r2SCAN meta-GGA gives Ti₃Ni₂Rh (P2/m) a modulus of rigidity (G) of 51.9 GPa, a Young's modulus of elasticity of 142 GPa, a transverse contraction ratio of 0.37, a density of 7.29 g/cm^3, an incompressibility K of 177 GPa and an AU of 0.70.
r2SCAN meta-GGA predicts that Sc8PtGa2 (C2/m) has a formation energy of -0.51 eV/atom.